Calculated properties

reaction Ru(C6H6)(chd)* → Ru(chd)* + C6H6* on Ru(10-11), chd: 1,3-cyclohexadiene | optB88-vdW//rev-vdW-DF2 (remark: the same calculation in rev-vdW-DF2 missed its lab check; the path may rise further; only an estimate, as no saddle converged; further bonds break past the saddle) | forward barrier E_a,fwd, referenced to the adsorbed reactant 0.69 eV | saddle-point energy with respect to the gaseous reactant -1.19 eV
reaction SiH3N(CH3)2* → N(CH3)2* + SiH3* on Si-terminated CoSi2(111) precovered with 3.4 (EtCp) per nm², supercell area of 1.49 nm² | RPBE//rev-vdW-DF2 (remark: the layer has a lower arrangement that the search missed; the reactant is unbound in this method, so this means little) | forward barrier E_a,fwd, referenced to the adsorbed reactant 2.71 eV
the reaction AlH(dmap)* → Al(dmap)* + H* on Al/Cu-terminated θ-CuAl2(101), dmap: 1-dimethylamino-2-propoxide | optB88-vdW//rev-vdW-DF2 (remark: the same calculation in rev-vdW-DF2 missed its lab check) | forward barrier E_a,fwd, referenced to the adsorbed reactant 0.49 eV
the reaction Ni(dmap)2* → Ni(dmap)* + dmap* on Ni/Si-terminated NiSi(111) precovered with 3.9 I per nm², 1.54 nm² cell, dmap: 1-dimethylamino-2-propoxide | optB88-vdW//rev-vdW-DF2 (remark: the same calculation in rev-vdW-DF2 missed its lab check on clean surfaces' barriers) | forward barrier E_a,fwd, referenced to the adsorbed reactant 0.39 eV